Computed values

cubic perovskite caesium cadmium fluoride was studied in PBE+D4, where its static dielectric constant equals 9.3.

A 2D form of Ga4SeS5 was studied in r²SCAN+D3(BJ), where its formation energy equals -0.62 eV per atom.

Within LDA, B2TaNbO8 in I-4m2 is found to have a calculated band gap of 3.08 eV.

Within r²SCAN+rVV10, Zr5TiN6 in No. 12 (+4.5% uniaxial strain along [001]) is found to have a density of states within about 0.4 eV of the Fermi level of 0.353 states/eV per atom.

Ga2AlP3 in P3m1 was studied in r2SCAN, where its hole mass (harmonic mean over directions) equals 0.264 m_e.

Within LDA, ScGaO3 in P63/mmc is found to have a volume of 10.9 Å³ per atom.

Within PBE, Ga4P3Sb in No. 38 (+1% uniaxial strain along [100]) is found to have a lattice constant a of 4.054 Å, a lattice constant b of 8.049 Å, a lattice constant c of 11.35 Å, a density of 4.427 g/cm³, a mean distance to the nearest neighbour of 2.423 Å and a shortest distance from P to its first shell of neighbours of 2.370 Å.

A sheet of GeSb2Te4 (+1% uniaxial strain in its plane, at right angles to a shortest lattice vector, other dimensions held) was studied in HSE06@PBE, where its calculated band gap equals 0.59 eV.

Na3LiCl3I in No. 160 (+1% biaxial strain in the (0001) plane) was studied in PBEsol, where its lattice constant a equals 4.060 Å, its lattice constant c equals 39.32 Å, its density equals 2.744 g/cm³, its mean distance to the nearest neighbour equals 2.817 Å, its shortest distance from I to its first shell of neighbours equals 3.104 Å and its longest distance from I to its first shell of neighbours equals 3.104 Å.

Within PET-OMat-S (machine-learned potential), Ti2CN in No. 25 (-1.2% biaxial strain in the (100) plane) is found to have a volume of 10.1 Å³ per atom.

CrMoB8 in No. 12 was studied in PBEsol, where its mean distance from the Mo site to its 12 nearest neighbours equals 2.249 Å.

galena (lead monosulfide) in No. 225 (+2.4% uniaxial strain along [111]) was studied in PBE, where its energy relative to the unstrained cell equals 2.581 meV/atom and its uniaxial stress, positive in tension equals 1.328 GPa.